Simulation summary

r²SCAN gives monoclinic HfZrN2O [No. 8] ((010) in-plane biaxial strain of +4.5%) (remark: doubtful: the k-points may have missed a band edge, or a crossing of bands) a mean electron effective mass of 3.54 electron masses.